Computed values

formula  space group  theory  result
K1 O10 P3 Th1  #19  r²SCAN shifted to the HSE06 gap  refractive index in the long-wavelength limit 1.62; ε_∞ 2.64; index of refraction n for 589 nm light 1.64; static electronic birefringence 0.016; refractive-index anisotropy at 589 nm 0.017; V-number 72
NiC8H12S4  #2  r²SCAN+rVV10  single-crystal elastic constant C11 20.6 GPa; single-crystal elastic constant C12 4.9 GPa; single-crystal elastic constant C13 4.6 GPa; single-crystal elastic constant C22 32.4 GPa; single-crystal elastic constant C23 12.8 GPa; single-crystal elastic constant C33 18.1 GPa
Ti6AgIn5  Cmmm  r²SCAN  single-crystal elastic constant C11 158 GPa; single-crystal elastic constant C12 87.4 GPa; single-crystal elastic constant C13 62.3 GPa; single-crystal elastic constant C22 158 GPa; single-crystal elastic constant C23 62.2 GPa; single-crystal elastic constant C33 168 GPa
Cs2RbInF6  Fm-3m  r²SCAN  E_form -3.00 eV/atom
La2 Mo1 O12 Te3  #62  r²SCAN  shear modulus G 23.7 GPa; E 61.9 GPa; Poisson ratio 0.30; crystallographic density D_x 5.35 g/cm³; bulk modulus under hydrostatic loading 51.6 GPa; universal elastic anisotropy (A_U) 0.30
CaRu2Ge2  I4/mmm  r²SCAN  average imaginary part of the interband relative permittivity (800–2500 nm) 28
C20H12Cd3N14S6  #2  r²SCAN+rVV10  shear modulus G 7.0 GPa; E 18.3 GPa; Poisson ratio 0.31; crystallographic density D_x 2.20 g/cm³; bulk modulus under hydrostatic loading 14.7 GPa; universal elastic anisotropy (A_U) 2.9
PSeCl  C2/m  r²SCAN + spin-orbit coupling  SOC-induced valence-band spin splitting 0.00 meV; spin-splitting coefficient α_VB 0.00 eV Å; spin splitting Δ_CB 0.00 meV; k-linear conduction-band spin-splitting coefficient 0.00 eV Å
Pa1 Rb1 Te4 Tl2  #10  r²SCAN+rVV10  E_form -0.78 eV/atom
CaSO3  P21/c  r²SCAN  bulk modulus under hydrostatic loading 65.3 GPa
Br2 I4 Rb2 Te1  #12  r²SCAN+rVV10  energy above the convex hull 5 meV atom⁻¹; cohesion energy 2.42 eV/atom; crystallographic density D_x 4.49 g/cm³; heat of formation with spin-orbit effects included -0.972 eV/atom
Ba2 Bi1 S5 Sb1  #36  r²SCAN+rVV10  abs(C_Q) for Sb 93.0 MHz; maximum antimony nuclear quadrupole resonance (NQR) frequency 24.8 MHz
At4 Cu1 In1  #82  r²SCAN+rVV10  basal-plane hole effective mass 1.3 m0; effective mass of holes in the c direction 1.2 m0
As3 Fe4 O16  #215  r²SCAN+U  E_form -1.18 eV/atom
Ag2 Br6 Pu1  #14  r²SCAN+rVV10 shifted to the HSE06 gap  theoretical absorption threshold measured from the band-gap energy 0.07 eV; absorption threshold for vertical transitions at α = 10 μm⁻¹ 1.11 eV; 589 nm absorption coefficient due to k-conserving transitions 5.8 per μm; ideal PCE at 0.5 μm absorber thickness (direct transitions only) 28.9 %
Ba4 Ir1 O6  #167  HSE06  largest sphere-integrated Ir moment magnitude 0.52 μ_B